* Ta5N6 in P6_3/mcm, diffusion of interstitial Hf: optB86b-vdW on r2SCAN geometries (remark: not checked against measurements) relative energy of the true interstitial configuration, referenced to the most stable configuration with the atom on a host site 0.19 eV
* HfN in Fm-3m, diffusion of interstitial Ga: PBEsol on r2SCAN geometries (remark: not checked against measurements) relative energy of the true interstitial configuration, referenced to the most stable configuration with the atom on a host site 2.80 eV
* VN in P-6m2, diffusion of interstitial Ag: PBEsol on r2SCAN geometries (remark: not checked against measurements) relative energy of the true interstitial configuration, referenced to the most stable configuration with the atom on a host site 0.89 eV
* Pd2Si in P-62m, diffusion of interstitial Pt: optB86b-vdW on r2SCAN geometries (remark: not checked against measurements) relative energy of the true interstitial configuration, referenced to the most stable configuration with the atom on a host site 0.06 eV